DFT results

At the PBEsol ΔSCF on HSE06 geometries level, an O atom (bonded to 3 Hf at 2.10 to 2.19 Å; 2.4 Å from the defect's centre; 2.0 Å into the amorphous HfO2 from the interface) at an O vacancy (charge +2; 3.3 Å into the amorphous HfO2 from the interface) in a stack of HfO$_2$ on InGaZnO$_4$ (both amorphous) (remark: atoms' shifts narrowly missed their lab check; one small model of the interface) shows a core-level O 1s binding-energy shift (relative to the mean line inside the amorphous HfO2 without the defect) of 0.54 eV, an initial-state part of the O 1s shift (relative to the mean line inside the amorphous HfO2 without the defect) of 0.66 eV and a final-state (screening) part of the O 1s shift (relative to the mean line inside the amorphous HfO2 without the defect) of -0.12 eV.
According to HSE06 ΔSCF on r²SCAN+rVV10 geometries, an O atom (in C9H17N2O3Ti; bonded to 2 O) of the adsorbed product of the step O-Ti(C5H5)(NMe2)2* + O3 → O-Ti(NMe2)2(C5H5O3)* (earlier: TiCp(NMe2)3 binds at O-H and loses NMe2 as HNMe2) on (101) face of alpha-cristobalite SiO$_2$ carrying 4.9 hydroxyls per square nanometre as single silanols (surface coverage 0.61 nm⁻²) (remark: not checked against measurements; the product may have lower forms; less sure, as electrons probably drifted into a level that the hole pulls down) has a core-level O 1s binding-energy shift (relative to O bonded to 2 O in gaseous O3) of -6.94 eV.
According to RPBE ΔSCF on r²SCAN+rVV10 geometries, an O atom (bonded to O, and to W of the surface) of intact adsorbed O2 on clean (110) surface of tungsten (surface coverage 0.88 nm⁻²) (remark: not checked against measurements; at best metastable, as a reacted form is lower) has a core-level O 1s binding-energy shift (relative to O bonded to 2 H in gaseous H2O, after adding the adsorbate-free surface's work function) of -2.67 eV.
At the r²SCAN ΔSCF level, an O atom (neighbours Ga at 1.78 Å (which has 4 O), Ga at 1.86 Å (5 O); 2.41 Å from the defect) at an O vacancy (charge +2; the missing O was bonded to 3 Ga; nearest metals Ga at 1.9 Å, Ga at 2.2 Å, Ga at 2.8 Å, Ga at 3.0 Å and Ga at 3.3 Å) in amorphous In-Ga oxide (In:Ga = 1:5) (remark: not checked against measurements; a learned potential made the glass; includes a lasting rearrangement of the glass; without the cell's charged background, about 0.2 eV higher per unit of positive charge) shows a core-level O 1s binding-energy shift (relative to its element's mean in the defect-free film) of -1.08 eV.